Calculated properties

Q: What does r2SCAN+rVV10 give for the reaction CCTBA → Co2(CO)5(C6H10)* + CO* (CCTBA = dicobalt hexacarbonyl tert-butylacetylene) at a full inhibitor layer of (dimethylamino)trimethylsilane (bound by SiMe3(NMe2) → SiC5H14N* + ½ H2; 1.9 per nm²) on clean ruthenium (0001) surface (supercell area of 1.57 nm²) (remark: not checked against measurements; the inhibitors move aside, over an unknown barrier)?
A: The reaction energy (from the separated reactants to the adsorbed products) is -4.23 eV.